Computed values

With r²SCAN, we obtain for Ta2Pd [No. 129] a lattice parameter a of 3.287 Å, a c-axis length of 9.390 Å, a ρ of 15.33 g/cc, a ⟨d_NN⟩ of 2.750 Å and a shortest nearest-neighbor distance of 2.713 Å.